We ran MACE-MPA-0 (machine-learned potential) on ZnAuAs in P4/nmm and found that its volume is 20 Å³/atom. We ran evGW@r2SCAN on IrKSe2 in R-3m and found that its calculated smallest direct gap is 2.087 eV. When ZnMnO2F2 in Cmmm is calculated with PBEsol+DMFT, the calculated band gap is 0.8 eV. When Bi2Mg3S2Cl8 in C2/m is calculated with r2SCAN+D4, the hole mass (harmonic mean over directions) is 2.541 m_e. When NbPt4Se8Te2 in P3m1 (+1.6% biaxial strain in the (0001) plane) is calculated with rMS-RPBEl, the density of states within about 0.4 eV of the Fermi level is 0.342 states/eV per atom. We ran DFT (r2SCAN) on CuGe2SeTe2 in Imm2 and found that its energy of formation is -0.1 eV/atom. When Sn4LiKCl10 in I422 is calculated with DFT-PBEsol, the volume is 25 Å³/atom. We ran MACE-MPA-0 (machine-learned potential) on Mn6CrTi5 in Immm (uniaxially strained by -3% along [010]) and found that its energy relative to the unstrained cell is 10.30 meV/atom and its uniaxial stress, positive in tension is -8.392 GPa. We ran DFT-PBEsol on MoInNaF6 in P312 and found that its volume is 18 Å³/atom. When Ti2ZrN3 in I4/mmm is calculated with PBEsol+DMFT, the calculated band gap is 0.0 eV. We ran DFT (r2SCAN) on Na2TlPO4 in I-42m (remark: doubtful) and found that its hole mass (harmonic mean over directions) is 0.876 m_e. We ran DFT (LDA) on Pt3Co4Ni3 in P3m1 (remark: doubtful: it includes the strain energy of another functional's geometry) and found that its energy of formation is 0.1 eV/atom. When WHfN2 in P-6 ((10-10) biaxial strain, ε_∥ = +1.6%, ε_⊥ = 0) is calculated with hybrid DFT (HSE06), the calculated band gap is 0.0 eV. We ran DFT-PBEsol on NiCoHf2Si2Ge2 in P1 (P1 configuration, 38% heteroatomic pairs) and found that its volume is 14 Å³/atom. When Sn3STe2 in Cm is calculated with hybrid DFT (HSE06), the calculated band gap is 0.4 eV. When cubic CaSiO3 perovskite in Pm-3m (at 6 GPa) is calculated with N12, the mean electron mass is 0.44 m_e. When Bi3IrMn in Cmmm is calculated with DFT (r2SCAN), the density is 11.15 g/cm³, the mean distance to the nearest neighbour is 2.772 Å, the lattice constant a is 9.113 Å, the lattice constant b is 13.98 Å, the lattice constant c is 4.085 Å and the mean distance from the Ir site to its 9 nearest neighbours is 2.801 Å. When BaCo2Ga2 in I4/mmm is calculated with PET-OMat-S (machine-learned potential), the volume is 21 Å³/atom. When Pd7Co in I4/mmm is calculated with EAM (force field) (remark: without LO-TO splitting), the top optical phonon is 225 cm-1. We ran DFT (r2SCAN) on Hf4Rh4Sb3As in P-43m (on the lattice of Ti4Rh4Sb3As) and found that its hole mass (harmonic mean over directions) is 0.347 m_e. When Al4Pd3AgCa2 in P-4m2 is calculated with DFT (r2SCAN), the volume is 19 Å³/atom. We ran PET-MAD-S 1.6+D3(BJ) (machine-learned potential) on TaKN2 in Fd-3m and found that its volume is 22 Å³/atom. We ran hybrid DFT (HSE06) on scheelite-type CaMoO4 in I41/a and found that its energy of formation is -2.6 eV/atom. Measurements on it find a formation enthalpy of -372.3 kcal/mol (298 K). When NiPt2CoFe2 in P4mm is calculated with DFT (LDA), the net moment is 1.5 μB/atom. When Sn5S2Se2Te in R3m (at 1 GPa) is calculated with DFT-PBEsol, the calculated band gap is 0.0 eV. We ran PBEsol+DMFT on SnPd3 in Fm-3m and found that its largest lasting moment of a d shell in the paramagnet is 0.012 μB, its largest instantaneous moment of a d shell is 0.674 μB and its mass enhancement of the quasiparticles is 1.031. When C6H2Br2N2O in P2_12_12_1 is calculated with r2SCAN+rVV10, the mean electron mass is 4.43 m_e. When Ge2N2O in Cmc2_1 is calculated with DFT (r2SCAN), the hole mass (harmonic mean over directions) is 1.397 m_e. When Rb2TeBr2Cl2I2 in C2/m (uniaxially strained by -1.5% along [010]) is calculated with GW (G0W0 from PBEsol), the calculated band gap is 3.3 eV. When HfZrTaSe6 in P3m1 (+0.5% biaxial strain in the (0001) plane) is calculated with OFR2, the density of states within about 0.2 eV of the Fermi level is 0.323 states/eV per atom. When GaBP2 in R3m is calculated with DFT-PBEsol, the elastic Debye temperature is 596.4 K. When CrLa2MgO6 in R-3 is calculated with SCAN, the net moment is 0.2 μB/atom.